Computed values

GFN1-xTB (tight binding) run on In7P4As3 in R3m, ordering with R3m symmetry, 29% of pairs unlike finished: lowest zone-center optical phonon frequency (negative if imaginary) = 16.24 cm⁻¹